Simulation summary

Q: What does a mean-field microkinetic model on rev-vdW-DF2 (worse than guessing on published processes) give for thermal ALD of Mo on Mo(110) from MoCp(CO)2(NO), then H2O (doses: 10 Pa for 2 s then 100 Pa for 10 s, with 5 s purges) (remark: this model missed its lab check; the model has no sink for the precursor's carbon, so any that stays limits growth; saturation is unsure, as dense layers rebuild the surface; self-limited growth, with solid MoC favoured)?
A: The net Mo GPC at 400 °C is 0.75 atoms/nm².

Task: estimate the a mean-field microkinetic model on optB88-vdW//rev-vdW-DF2 (worse than guessing on published processes) result for thermal ALD of Mo3Si on Si-terminated Mo3Si(110) from Mo(CO)6, then SiHCl3, then H2 (doses: 10 Pa for 2 s then 100 Pa for 10 s then 100 Pa for 10 s, with 5 s purges) (remark: this model missed its lab check; growth from the precursor alone may be false; the model has no sink for the precursor's carbon, so any that stays limits growth; no growth of Mo3Si; that may be false, as this functional puts deposition too far uphill; not yet steady).
Answer: net Mo GPC at 100 °C 0.00 atoms/nm² and net Si GPC at 100 °C 0.038 atoms/nm²